Simulation summary

Q: What does GGA-PBE give for Ti2VWSi8 [C222] (-1% biaxial strain in the (001) plane)?
A: The mean atomic volume is 13.5 Å³ per atom.